Task: estimate the r2SCAN shifted to the HSE06 gap result for strontium orthoborate (R-3c, No. 167).
Answer: zero-frequency electronic refractive index 1.69, ε∞ 2.86, refractive index n (λ = 589 nm) 1.71, birefringence Δn at long wavelengths 0.084, Δn(589 nm) 0.088 and Abbe number 64

Task: estimate the r²SCAN result for Ga2IrCa8 (C2/m, No. 12).
Answer: ε2^inter(0.5 eV) 36, ε2^inter(0.75 eV) 31, ε2^inter(1 eV) 27, ε2^inter(1.25 eV) 19, ε2^inter(1.5 eV) 21 and ε2^inter(2 eV) 15

Task: estimate the r²SCAN result for NbPtAuZn (P4mm).
Answer: product of resistivity and electron mean free path along the least favourable axis 16.2 ×10⁻¹⁶ Ω m²

Q: What does r2SCAN+SOC give for ordered Sr2NBr0.5Cl0.5 (R-3m, No. 166)?
A: The SOC-induced valence-band spin splitting is 0.00 meV, the valence-band spin-splitting coefficient α is 0.00 eV Å, the spin-orbit-induced spin splitting in the conduction band is 0.00 meV and the CB spin-splitting coefficient α is 0.00 eV Å.

Q: What does r²SCAN give for AuCu2Rh (P4/mmm, No. 123)?
A: The Rh 4d contribution to N(EF) in states per eV per Rh atom is 1.89, the Cu 3d contribution to N(EF) in states per eV per Cu atom is 0.31 and the Au 5d contribution to N(EF) in states per eV per Au atom is 0.064.

Task: estimate the r²SCAN result for Mg2Ag7Al2 (Imm2).
Answer: density of states at the Fermi energy 0.21 per eV per atom

Q: What does r²SCAN give for Pd2DyGe2 (I4/mmm, No. 139)?
A: The G-modulus is 39.2 GPa, the Young's modulus is 107 GPa, the Poisson ratio is 0.36, the density is 9.56 g/cm³, the bulk modulus (K) is 124 GPa and the universal elastic anisotropy index is 0.33.

Task: estimate the r²SCAN result for Zn3Au2Cu3 (Pmmm, No. 47).
Answer: average Bader volume of Cu 12.1 Å3, average Bader volume of Au 19.3 Å3 and average Bader volume of Zn 11.9 Å3

Task: estimate the r2SCAN+rVV10 result for BiLa3Cs4S8 (R-3m, No. 166).
Answer: mean atomic volume 31.7 A^3/atom

Q: What does r2SCAN shifted to the HSE06 gap give for YCsTe3O8 (R-3, No. 148)?
A: The zero-frequency electronic refractive index is 1.98, the ε∞ is 3.93, the refractive index n (λ = 589 nm) is 2.04, the birefringence Δn at long wavelengths is 0.018, the Δn(589 nm) is 0.015 and the Abbe number is 26.

Task: estimate the r²SCAN result for Al4Ca2Sr (Immm, No. 71).
Answer: density of states at the Fermi energy 0.49 per eV per atom

Q: What does r²SCAN give for Ta2Ti3Ge3 (P63/mcm, No. 193)?
A: The Ti 3d orbital occupancy per atom is 2.9, the centre of gravity of the occupied Ti 3d states with respect to the Fermi energy is -1.78 eV, the Ta 5d orbital occupancy per atom is 4.2, the centre of gravity of the occupied Ta 5d states with respect to the Fermi energy is -2.73 eV, the Ge 4s orbital occupancy per atom is 1.3 and the centre of gravity of the occupied Ge 4s states with respect to the Fermi energy is -9.65 eV.

Q: What does r²SCAN give for Zn2IrRh3 (P4/mmm, No. 123)?
A: The product of resistivity and electron mean free path along the least favourable axis is 13.6 ×10⁻¹⁶ Ω m².

Task: estimate the r²SCAN result for RhLa2Si3 (Fmmm, No. 69).
Answer: average Bader charge of La 1.54 e, average Bader charge of Rh -1.25 e and average Bader charge of Si -0.61 e

Q: What does r2SCAN+U+rVV10 give for VCuK2Cl6 (C2, No. 5)?
A: The nearest-neighbour Cu–Cl distance is 2.29 Å, the nearest-neighbour V–Cl distance is 2.34 Å and the nearest-neighbour K–Cl distance is 3.13 Å.

Q: What does r2SCAN+SOC give for MnCa2O3 (I4/mmm, No. 139)?
A: The magnetic anisotropy constant K is 0.11 MJ/m³ and the magnetocrystalline anisotropy energy is 0.054 meV per magnetic atom.

Task: estimate the r2SCAN+rVV10 result for Na2PmAcTe4 (P2/m).
Answer: mh* normal to the bc plane 0.50 m0, effective mass of holes in the c direction 1.6 m0 and hole effective mass along b 1.6 m0

Task: estimate the r²SCAN result for BiBa3O6 (R-3, No. 148).
Answer: nearest-neighbour Bi–O distance 2.11 Å and nearest-neighbour Ba–O distance 2.59 Å

Q: What does r²SCAN give for SnRh3H (Pm-3m, No. 221)?
A: The Vzz(Rh) is -2.27 ×10²¹ V/m², the EFG asymmetry parameter η at the Rh site is 0.00, the Vzz(Sn) is 0.00 ×10²¹ V/m² and the Vzz(H) is 0.00 ×10²¹ V/m².

Q: What does r²SCAN give for Mo2KSbO8 (P-1, No. 2)?
A: The VB1–VB2 splitting is 0.57 eV.

Task: estimate the r²SCAN result for Ga2Co4Y3 (C2/m, No. 12).
Answer: Y 4d orbital occupancy per atom 2.1, centre of gravity of the occupied Y 4d states with respect to the Fermi energy -2.18 eV, Co 3d orbital occupancy per atom 7.8, centre of gravity of the occupied Co 3d states with respect to the Fermi energy -2.40 eV, Ga 4s orbital occupancy per atom 1.2 and centre of gravity of the occupied Ga 4s states with respect to the Fermi energy -7.19 eV

Q: What does r²SCAN give for NaNpMoO6 (P-31c)?
A: The DOS(EF) (with SOC) is 0.08 per eV per atom.

Task: estimate the r²SCAN result for Nb2Si (I4/mcm, No. 140).
Answer: minimum Si–Si interatomic distance 2.56 Å and nearest-neighbour Nb–Si distance 2.64 Å

Q: What does r²SCAN give for AuPdTiMg (F-43m, No. 216)?
A: The reflectance at 450 nm is 49 %, the reflectance at 550 nm is 42 %, the reflectance at 633 nm is 49 % and the reflectance at 650 nm is 50 %.